Calculations on RbAuF$_6$ (#166) with DFT-PBEsol (remark: doubtful) yield an effective mass of electrons of 3.24 m0.